compound & case & functional & remark & ΔEB(O 1s, initial state) with respect to the pristine-film O average [eV] & initial-state ΔBE(O 1s) vs. the same atom without the defect [eV] \\
\hline
amorphous phase of InGaZnO4 (270 K/ps quench) & O atom (bonded to 2 Ga and 1 Zn; to 1 In, 2 Ga and 1 Zn without the defect; 2.97 Å from the defect) at interstitial H (charge +1; as a hydroxyl; nearest metals Zn at 2.3 Å, In at 2.6 Å, Ga at 2.6 Å, Zn at 2.7 Å and In at 3.0 Å) & r2SCAN & not checked against measurements; a learned potential made the glass; without the cell's charged background, about 0.2 eV higher per unit of positive charge; with the core hole its sign may differ & 0.38 & 0.05 \\
amorphous In-Ga-Zn oxide (In:Ga:Zn = 4:2:3) & O atom (bonded to 2 In and 1 Ga; 3.28 Å from the defect) at interstitial H (charge -1; as a hydroxyl; nearest metals Ga at 2.3 Å, Zn at 2.5 Å, Zn at 2.5 Å, Zn at 2.5 Å and Ga at 2.6 Å) & r2SCAN & not checked against measurements; a learned potential made the glass; it may ionize in a larger cell; metals trap two of the electrons, and in HSE06 such forms are almost never as stable as charge +1; without the cell's charged background, about 0.2 eV higher per unit of positive charge; with the core hole its sign may differ & -0.18 & 0.04 \\
amorphous indium gallium zinc oxide with an atomic ratio of In:Ga:Zn = 3:2:1 & O atom (bonded to 2 In, 1 Ga and 1 Zn; to 1 In, 1 Ga and 1 Zn without the defect; 3.93 Å from the defect) at an O vacancy holding one H (charge -1; as H on metal; the missing O was bonded to 2 In and 2 Ga; nearest metals In at 2.0 Å, In at 2.3 Å, Ga at 2.3 Å, Ga at 2.3 Å and In at 2.9 Å) & r2SCAN & not checked against measurements; a learned potential made the glass; it may ionize in a larger cell; metals trap two of the electrons, and in HSE06 such forms are almost never as stable as charge +1; without the cell's charged background, about 0.2 eV higher per unit of positive charge; with the core hole its sign may differ & 0.77 & 0.37 \\
amorphous indium gallium zinc oxide with an atomic ratio of In:Ga:Zn = 1:4:1 & O atom (bonded to 2 Ga and 1 Zn; 3.81 Å from the defect) at interstitial H (charge -1; as H on metal; nearest metals Ga at 1.5 Å, Zn at 1.7 Å, Ga at 2.9 Å, Ga at 3.3 Å and Ga at 3.4 Å) & r2SCAN & not checked against measurements; a learned potential made the glass; usually not the lowest form at this charge; without the cell's charged background, about 0.2 eV higher per unit of positive charge; with the core hole its sign may differ & -0.01 & 0.02 \\